Simulation summary

At the DFT (r2SCAN) level, a neutral rhodium monovacancy in NbRh₂Ta₅ (P4̄m2) (32 atoms/cell) shows a mean outward NN displacement Δr around the defect of -0.002 Å and a maximum displacement of a host atom from its unrelaxed position of 0.020 Å.
According to BEEF-vdW, Mn₄NiPd₃ (Fmmm) has a density of states within about 0.4 eV of the Fermi energy of 0.563 states/eV per atom, a near-EF spin polarization of -46.98 % and a max. atomic spin moment ms of 3.812 μB.
At the optPBE-vdW level, Ca₂Ga₂LaZn₂ (R3̄m) shows a density of states within about 0.4 eV of the Fermi energy of 0.605 states/eV per atom.
At the hybrid DFT (HSE06) level, the (100) surface of Pd2Au6Al (C2/m) (14.1 Å film) shows a density of states within about 0.2 eV of the Fermi energy of 0.278 states/eV per atom.
At the DFT (r2SCAN) level, RuSi₃Th(100) surface (I4mm) (8.4 Å thick layer) shows a vacuum work function of 4.01 eV.
According to PBEsol+D3, Ag₆Ca₂Zn (P3̄m1) (remark: doubtful: it includes the strain energy of another functional's geometry) has a formation energy from the elements of -0.25 eV atom⁻¹.
According to DFT (PBEsol), the (100) surface of CuAl11 (C2/m) (7.2 Å film) has a surface energy γ of 0.84 J/m².
At the r2SCAN+D3(BJ) level, aluminum on the tin site in NbSnTi₂ (Fm3̄m) (substitution level 1/8) shows a substitution energy E_sub of 0.24 eV.
According to DFT (PBEsol), CaI₆KSb(112̄0) surface (P312) (3.9 Å thick layer) has a VBM depth below vacuum of 6.10 eV.
At the DFT (LDA) level, a neutral Ti vacancy in Ti4GeSi (P4/mcc) (24-atom cell, from the pure elements) (remark: doubtful: it includes the strain energy of another functional's geometry) shows a formation energy of 3.95 eV.
At the DFT (r2SCAN) level, Fe substituting for Co (site 3 of 4) in Ta2MoCo9 (P4/mmm) (1 in 36) shows a density of states within about 0.4 eV of the Fermi energy of 0.794 states/eV per atom.
At the PET-OMat-S+D3(BJ) (machine-learned potential) level, tellurium on the iodine site (site 3 of 6) in MgI₂ (magnesium diiodide) (P3m1) (substitution level 1/24) shows a substitution energy E_sub of 2.17 eV.